PBE+D3(BJ) gives MoS6TaW (Cm, #8) an average volume per atom of 17.6 Å³ per atom.